Relaxed structures from a DFT study of these cases:
- the Si-N pair (Si on Mo's site and interstitial N) in Mo (Im-3m); 108-site supercell
- Si on Mo's site in Mo (Im-3m); 108-site supercell
- interstitial N in Mo (Im-3m); 108-site supercell

They can include metastable forms, forms that only their symmetry keeps from distorting, and reference structures, such as a clean host or a free molecule. Many lattices were held, and may come from another functional. Learned potentials proposed many of the starting structures, and made any amorphous part.

A supercell with Si in place of Mo and interstitial N (107 Mo, 1 N and 1 Si atoms), relaxed in r2SCAN:
109
Lattice="0 -9.4647 -9.4647 9.4647 -9.4647 0 -9.4647 -9.4647 0" pbc="T T T"
Mo -3.133 -25.208 -9.443
Mo -0.022 -25.208 -9.443
N -1.577 -25.016 -7.887
Mo 1.584 -23.641 -7.887
Si -1.577 -23.258 -7.887
Mo -4.74 -20.493 -7.887
Mo -1.577 -20.483 -7.887
Mo 1.585 -20.493 -7.887
Mo 4.73 -20.521 -7.887
Mo 7.887 -17.56 -7.887
Mo -7.887 -17.365 -7.887
Mo -4.736 -17.351 -7.887
Mo -1.577 -17.36 -7.887
Mo 1.581 -17.351 -7.887
Mo 4.732 -17.365 -7.887
Mo -4.743 -14.205 -7.887
Mo -1.577 -14.22 -7.887
Mo 1.588 -14.205 -7.887
Mo 4.726 -14.176 -7.887
Mo -1.577 -11.11 -7.887
Mo 1.58 -11.057 -7.887
Mo -0.022 -25.208 -6.331
Mo 0.017 -22.056 -6.293
Mo -6.31 -18.925 -6.31
Mo -3.159 -18.916 -6.306
Mo 0.004 -18.916 -6.306
Mo 3.155 -18.925 -6.31
Mo -6.321 -15.772 -6.309
Mo -3.158 -15.773 -6.306
Mo 0.004 -15.773 -6.306
Mo 3.166 -15.772 -6.309
Mo 6.331 -15.743 -6.331
Mo -6.308 -12.615 -6.306
Mo -3.157 -12.631 -6.308
Mo 0.002 -12.631 -6.308
Mo 3.153 -12.615 -6.306
Mo 6.293 -12.592 -6.293
Mo -3.165 -9.485 -6.3
Mo 0.01 -9.485 -6.3
Mo -1.577 -20.493 -4.725
Mo 1.582 -20.503 -4.727
Mo -4.739 -17.355 -4.726
Mo -1.577 -17.351 -4.729
Mo 1.584 -17.355 -4.726
Mo 4.739 -17.343 -4.739
Mo -7.891 -14.202 -4.736
Mo -4.737 -14.202 -4.728
Mo -1.577 -14.205 -4.722
Mo 1.582 -14.202 -4.728
Mo 4.736 -14.202 -4.736
Mo 7.887 -14.176 -4.726
Mo -1.577 -11.057 -4.73
Mo -4.739 -11.044 -4.726
Mo 1.584 -11.044 -4.726
Mo 4.727 -11.039 -4.727
Mo -1.577 -7.9 -4.732
Mo 1.571 -7.879 -4.739
Mo -3.155 -18.925 -3.154
Mo 0 -18.925 -3.154
Mo 3.155 -18.923 -3.155
Mo -6.31 -15.768 -3.155
Mo 3.155 -15.768 -3.155
Mo 6.309 -15.772 -3.166
Mo -9.461 -12.615 -3.153
Mo -6.31 -12.614 -3.155
Mo -3.158 -12.615 -3.157
Mo 0.003 -12.615 -3.157
Mo 3.155 -12.614 -3.155
Mo 6.306 -12.615 -3.153
Mo -3.155 -9.461 -3.155
Mo 0 -9.461 -3.155
Mo 3.155 -9.459 -3.155
Mo 0 -6.307 -3.166
Mo -3.155 -15.772 -3.144
Mo 0 -15.772 -3.144
Mo -1.577 -17.365 -1.577
Mo 1.571 -17.343 -1.571
Mo -4.729 -14.202 -1.574
Mo -1.577 -14.176 -1.584
Mo 1.574 -14.202 -1.574
Mo 4.728 -14.202 -1.582
Mo 7.887 -11.057 -1.58
Mo -7.881 -11.044 -1.584
Mo -4.737 -11.039 -1.582
Mo -1.577 -11.028 -1.585
Mo 1.582 -11.039 -1.582
Mo 4.726 -11.044 -1.584
Mo -4.739 -7.89 -1.584
Mo -1.577 -7.886 -1.581
Mo 1.584 -7.89 -1.584
Mo 4.739 -7.879 -1.571
Mo -1.577 -4.74 -1.588
Mo 1.582 -4.738 -1.582
Mo 3.144 -15.772 0
Mo -6.312 -12.615 -0.003
Mo -3.172 -12.592 -0.017
Mo 0.017 -12.592 -0.017
Mo 3.157 -12.615 -0.003
Mo -6.31 -9.461 0
Mo -3.159 -9.451 -0.004
Mo 0.004 -9.451 -0.004
Mo 3.155 -9.461 0
Mo 6.3 -9.485 -0.01
Mo -3.158 -6.308 -0.004
Mo 0.004 -6.308 -0.004
Mo 3.166 -6.307 0
Mo -3.157 -3.167 -0.002
Mo 0.002 -3.167 -0.002
Mo 0.01 -0.021 -0.01

A supercell with Si in place of Mo and interstitial N (107 Mo, 1 N and 1 Si atoms), relaxed in r2SCAN:
109
Lattice="0 -9.4647 -9.4647 9.4647 -9.4647 0 -9.4647 -9.4647 0" pbc="T T T"
Mo 3.142 -25.24 -9.456
Mo 3.157 -22.08 -9.463
Mo -6.317 -18.936 -9.453
Mo -3.156 -18.942 -9.456
Mo 0.004 -18.927 -9.463
Mo 9.46 -18.918 -9.458
Mo 0.005 -15.773 -9.457
Mo -3.153 -12.615 -9.457
Mo 0.007 -12.612 -9.459
Mo 3.167 -12.624 -9.458
Mo -3.157 -15.777 -9.434
Mo 1.545 -23.652 -7.887
Si -1.41 -23.494 -7.887
Mo -4.72 -20.538 -7.887
Mo -1.568 -20.539 -7.887
Mo 1.589 -20.496 -7.887
Mo 4.73 -20.502 -7.887
Mo -4.743 -17.363 -7.887
Mo -1.575 -17.371 -7.887
Mo 1.582 -17.354 -7.887
Mo 4.71 -17.374 -7.887
Mo -7.918 -17.34 -7.887
Mo 7.828 -17.302 -7.887
N 6.135 -15.95 -7.887
Mo 4.782 -14.256 -7.887
Mo -4.751 -14.195 -7.887
Mo -1.573 -14.192 -7.887
Mo 1.602 -14.197 -7.887
Mo -1.577 -11.017 -7.887
Mo 1.581 -11.039 -7.887
Mo 3.157 -22.08 -6.311
Mo 0.035 -22.05 -6.281
Mo -3.156 -18.942 -6.319
Mo 0.004 -18.927 -6.311
Mo 3.145 -18.939 -6.3
Mo -6.323 -15.775 -6.319
Mo -3.157 -15.777 -6.34
Mo 0.005 -15.773 -6.317
Mo 3.137 -15.775 -6.279
Mo 9.444 -15.752 -6.303
Mo -3.153 -12.615 -6.317
Mo 0.007 -12.612 -6.316
Mo 3.167 -12.624 -6.316
Mo 6.332 -12.64 -6.303
Mo -3.155 -9.482 -6.279
Mo -0.004 -9.453 -6.316
Mo 3.148 -9.472 -6.321
Mo 6.314 -15.77 -5.982
Mo -4.743 -17.363 -4.754
Mo -1.577 -17.357 -4.755
Mo -4.737 -14.196 -4.755
Mo -1.573 -20.504 -4.728
Mo 1.581 -20.503 -4.724
Mo 1.576 -17.356 -4.726
Mo 4.72 -17.364 -4.695
Mo -7.884 -14.193 -4.728
Mo -1.573 -14.193 -4.748
Mo 1.578 -14.191 -4.736
Mo 4.716 -14.178 -4.687
Mo 7.903 -14.181 -4.688
Mo -4.736 -11.043 -4.726
Mo -1.572 -11.042 -4.736
Mo 1.583 -11.036 -4.734
Mo 4.738 -11.046 -4.741
Mo -1.559 -7.903 -4.687
Mo 1.574 -7.882 -4.741
Mo -3.16 -15.78 -3.264
Mo -3.154 -18.94 -3.178
Mo 0.004 -18.931 -3.157
Mo -6.32 -15.774 -3.178
Mo 0.002 -15.772 -3.172
Mo -6.312 -12.616 -3.157
Mo -3.152 -12.617 -3.172
Mo 0.008 -12.612 -3.163
Mo 3.153 -12.616 -3.153
Mo 0.004 -9.467 -3.153
Mo 3.149 -9.471 -3.171
Mo 3.145 -15.774 -3.131
Mo -9.457 -12.612 -3.147
Mo 6.312 -12.617 -3.138
Mo -6.316 -9.471 -3.139
Mo -3.154 -9.475 -3.131
Mo 0.002 -6.307 -3.138
Mo -3.16 -6.315 -3.046
Mo -1.559 -17.368 -1.622
Mo 1.574 -17.346 -1.569
Mo -4.748 -14.178 -1.622
Mo -1.562 -14.181 -1.622
Mo 1.581 -14.193 -1.582
Mo 4.728 -14.196 -1.555
Mo -7.881 -11.036 -1.576
Mo -4.727 -11.046 -1.569
Mo -1.573 -11.039 -1.582
Mo 1.581 -11.039 -1.586
Mo 4.729 -11.043 -1.583
Mo 7.893 -11.042 -1.574
Mo -4.743 -7.898 -1.555
Mo -1.577 -7.892 -1.555
Mo 1.576 -7.891 -1.583
Mo 4.72 -7.9 -1.615
Mo -1.573 -4.728 -1.562
Mo 1.578 -4.727 -1.574
Mo -3.15 -15.77 -0.328
Mo -0.02 -15.752 -0.007
Mo -3.132 -12.64 -0.007
Mo 0.035 -12.585 -0.029
Mo 3.145 -9.475 -0.01
Mo 6.309 -9.482 -0.031
Mo 3.137 -6.31 -0.031

A supercell with Si in place of Mo and interstitial N (107 Mo, 1 N and 1 Si atoms), relaxed in r2SCAN:
109
Lattice="0 -9.4647 -9.4647 9.4647 -9.4647 0 -9.4647 -9.4647 0" pbc="T T T"
Mo 3.152 -25.236 -9.463
Mo -6.307 -18.933 -9.462
Mo 3.152 -18.933 -9.462
Mo 3.158 -15.771 -9.463
Mo -3.158 -12.623 -9.462
Mo 0.003 -12.623 -9.462
Mo -3.159 -18.938 -9.438
Mo 0.004 -18.938 -9.438
Mo -3.16 -15.771 -9.44
Mo 0.005 -15.771 -9.44
Mo 7.887 -17.348 -8.255
Mo 1.533 -23.665 -7.885
Si -1.577 -23.625 -7.905
Mo -1.577 -20.556 -7.877
Mo -4.74 -20.512 -7.882
Mo 1.585 -20.512 -7.882
Mo 4.738 -20.502 -7.882
Mo -7.887 -17.351 -7.915
Mo -4.741 -17.353 -7.879
Mo -1.577 -17.367 -7.855
Mo 1.586 -17.353 -7.879
Mo 4.732 -17.351 -7.915
Mo -4.755 -14.192 -7.88
Mo -1.577 -14.187 -7.877
Mo 1.6 -14.192 -7.88
Mo 4.777 -14.201 -7.885
Mo -1.577 -11.032 -7.912
Mo 1.572 -11.038 -7.882
Mo 0.003 -22.097 -6.299
Mo 3.153 -22.084 -6.31
Mo -3.162 -18.938 -6.311
Mo 0.007 -18.938 -6.311
Mo 3.172 -18.924 -6.313
Mo 6.335 -18.893 -6.309
N 7.887 -17.317 -6.32
Mo -6.336 -15.773 -6.31
Mo -3.164 -15.767 -6.31
Mo 0.009 -15.767 -6.31
Mo 3.181 -15.773 -6.31
Mo 6.351 -15.799 -6.314
Mo 9.423 -15.799 -6.314
Mo -3.152 -12.601 -6.31
Mo -0.002 -12.601 -6.31
Mo 3.157 -12.619 -6.31
Mo 6.307 -12.633 -6.299
Mo 3.138 -9.46 -6.313
Mo -0.025 -9.428 -6.309
Mo -1.577 -17.352 -4.765
Mo -1.577 -20.515 -4.739
Mo 1.582 -20.513 -4.742
Mo -4.745 -17.353 -4.739
Mo 1.59 -17.353 -4.739
Mo 4.736 -17.345 -4.712
Mo -7.891 -14.197 -4.732
Mo -4.74 -14.19 -4.738
Mo -1.577 -14.188 -4.725
Mo 1.585 -14.19 -4.738
Mo 4.736 -14.197 -4.732
Mo 7.887 -14.187 -4.725
Mo -4.73 -11.033 -4.734
Mo -1.577 -11.043 -4.71
Mo 1.576 -11.033 -4.734
Mo 4.728 -11.049 -4.742
Mo 1.574 -7.88 -4.712
Mo -1.577 -7.888 -4.382
Mo -3.158 -18.935 -3.184
Mo 0.003 -18.935 -3.184
Mo -6.309 -15.767 -3.157
Mo -3.158 -15.769 -3.18
Mo 0.003 -15.769 -3.18
Mo 3.154 -15.767 -3.157
Mo -9.46 -12.617 -3.155
Mo -6.309 -12.621 -3.153
Mo -3.159 -12.622 -3.156
Mo 0.004 -12.622 -3.156
Mo 3.154 -12.621 -3.153
Mo 6.305 -12.617 -3.155
Mo -6.31 -9.467 -3.157
Mo 3.155 -9.467 -3.157
Mo -3.173 -9.487 -3.101
Mo 0.018 -9.487 -3.101
Mo -3.174 -6.289 -3.106
Mo 0.02 -6.289 -3.106
Mo -1.577 -17.356 -1.702
Mo 1.581 -17.349 -1.601
Mo -4.74 -14.19 -1.588
Mo -1.577 -14.192 -1.561
Mo 1.585 -14.19 -1.588
Mo 4.723 -14.19 -1.566
Mo -4.737 -11.052 -1.567
Mo 1.582 -11.052 -1.567
Mo 7.887 -11.052 -1.601
Mo -7.875 -11.047 -1.589
Mo -1.577 -11.049 -1.556
Mo 4.72 -11.047 -1.589
Mo -4.741 -7.891 -1.558
Mo 1.586 -7.891 -1.558
Mo 4.729 -7.885 -1.601
Mo -1.577 -4.726 -1.565
Mo 1.586 -4.725 -1.566
Mo -1.577 -7.889 -1.459
Mo 0.021 -18.954 -0.055
Mo -3.174 -15.76 -0.056
Mo 0.019 -15.76 -0.056
Mo 6.289 -9.49 -0.055
Mo -3.161 -12.619 -0.003
Mo 0.007 -12.619 -0.003
Mo 3.154 -12.62 -0.001
Mo 3.156 -3.155 -0.001
